At the r2SCAN+rVV10 level, monoclinic Ba2PbCeO6 (barium lead cerium oxide) (space group P2_1/c) shows a computed E$_{g}$ of 2.54 eV.